compound; space group; system; method; remark; result
BaFe2(P2O7)F2; Pmmn; -; r2SCAN+U and HSE06; -; highest polar LO phonon frequency 1209 cm-1
monoclinic CrBr2; No. 12; 300 K; r2SCAN+U+rVV10; -; "lattice thermal conductivity κL 3.8 W m⁻¹ K⁻¹; lattice thermal conductivity without isotope scattering 3.8 W m⁻¹ K⁻¹; lattice contribution to the thermal conductivity with 100 nm grains 2.9 W m⁻¹ K⁻¹; lattice thermal diffusivity (D_lat) 2.6 mm²/s; isochoric heat capacity per unit volume 1.49 MJ/(m³ K); heat-capacity-weighted anharmonic linewidth-to-frequency ratio in percent 3.8"
orthorhombic Y7GdO12; No. 24; -; HSE06; -; "ion-clamped dielectric constant 3.53; optical index n 1.88; double refraction 0.000; reflectance R (hν < Eg) 0.093; electronic polarizability volume 32.9 Å³ per formula unit"
monoclinic NbCeO4; No. 15; 300 K; r2SCAN+U; -; "phonon frequency below which 50% of the heat is carried 66 cm-1; phonon frequency below which 90% of the heat is carried 344 cm-1"
orthorhombic AuLaTe2; No. 57; -; r2SCAN+rVV10; -; "root mean square displacement (RMSD) of Te along the crystallographic a axis at 298 K 0.106 Å; rms displacement u_rms of Te along [010] at T = 298 K 0.105 Å; root-mean-square displacement of tellurium along the c axis at 298 K 0.107 Å"
monoclinic Na2CdS2O8; No. 15; -; r2SCAN; -; "electron Fröhlich coupling constant 4.25; electron polaron binding energy 178 meV; polaron-renormalized electron effective mass 1.6 m₀; dimensionless Fröhlich hole–phonon coupling constant 9.70; ⟨ħω_LO⟩ 39 meV"
rhombohedral SnPbTe2; No. 166; -; r2SCAN + spin-orbit coupling; The undoped crystal's own electrons and holes change the coefficient by 10 μV/K or more up to 10¹⁸ per cm³ at 300 K, up to 10¹⁹ at 600 K and up to 10²⁰ at 900 K, and the second set's often at heavier doping and lower temperature too. Those values hang on the gap, and on giving electrons and holes the same relaxation time. r2SCAN usually makes a gap too narrow. HSE06 gives these bands a gap of 0.06 eV; "intrinsic conductivity per unit relaxation time (σ/τ) at T = 300 K 0.56 ×10¹⁸ per Ω m s; intrinsic conductivity per unit relaxation time (σ/τ) at T = 600 K 2.6 ×10¹⁸ per Ω m s; intrinsic conductivity per unit relaxation time (σ/τ) at T = 900 K 7.1 ×10¹⁸ per Ω m s"
orthorhombic Cu2BaSiS4; No. 23; holes; r2SCAN + spin-orbit coupling; -; "peak τ-scaled power factor σS²/τ at 300 K 3.3 ×10¹⁰ W/(m K² s); peak τ-scaled power factor σS²/τ at 600 K 8.7 ×10¹⁰ W/(m K² s); peak τ-scaled power factor σS²/τ at 900 K 14 ×10¹⁰ W/(m K² s)"
trigonal CeLi2P2; No. 164; holes; HSE06 + spin-orbit coupling; -; "S (900 K, doping 1e+18 cm⁻³) 799 μV K⁻¹; S (900 K, doping 1e+19 cm⁻³) 618 μV K⁻¹; S (900 K, doping 1e+20 cm⁻³) 422 μV K⁻¹; S (900 K, doping 1e+21 cm⁻³) 238 μV K⁻¹"
CaGeWO6; P-31c; at 600 K; r2SCAN; -; "median mean free path of heat carriers 13 nm; κ-weighted median phonon speed 2.9 km s⁻¹; τ_median of heat-conducting phonons 4.2 ps"
hexagonal Nb5Ge3B; No. 193; -; r2SCAN; -; "root-mean-square displacement of Nb along one axis at 0 K 0.033 Å; root-mean-square displacement of Ge along one axis at 0 K 0.036 Å; root-mean-square displacement of B along one axis at 0 K 0.057 Å"
trigonal Sn2Sb2Te5; No. 164; holes; r2SCAN + spin-orbit coupling; The undoped crystal's own electrons and holes change the coefficient by 10 μV/K or more up to 10¹⁹ per cm³ at 300 K, up to 10²⁰ at 600 K and up to 10²⁰ at 900 K, and the second set's often at heavier doping and lower temperature too. Those values hang on the overlap, and on giving electrons and holes the same relaxation time. r2SCAN can close a real gap. HSE06 gives these bands no gap; "S (900 K, doping 1e+18 cm⁻³) 56 μV K⁻¹; S (900 K, doping 1e+19 cm⁻³) 59 μV K⁻¹; S (900 K, doping 1e+20 cm⁻³) 79 μV K⁻¹; S (900 K, doping 1e+21 cm⁻³) 47 μV K⁻¹"
InGaTe3; Cc; -; r2SCAN and r2SCAN+rVV10; -; "refractive index for light polarized along the b axis 3.024; refractive index for light polarized at θ = 73° from z and φ = 180° from x 3.077; refractive index for light polarized at θ = 17° from z and φ = 0° from x 3.196"
Ba6TeS5; C2/m; at 600 K; r2SCAN+rVV10; -; "median mean free path of heat carriers 30 nm; κ-weighted median phonon speed 1.9 km s⁻¹; τ_median of heat-conducting phonons 14 ps"
tetragonal ordered Mg0.5Cd0.5GeP2; No. 82; -; r2SCAN; -; "highest phonon frequency ω_max 404 cm-1; highest LO phonon frequency at Γ 404 cm-1; first moment of the normalized phonon density of states 238 cm-1; θD (from mean phonon frequency) 457 K; largest phonon DOS gap 24 cm-1; phonon zero-point energy EZP 44.3 meV per atom"
rhombohedral Au3AsS3; No. 161; 600 K; r2SCAN; -; "median mean free path of heat carriers 2.2 nm; κ-weighted median phonon speed 0.73 km s⁻¹; τ_median of heat-conducting phonons 3.5 ps"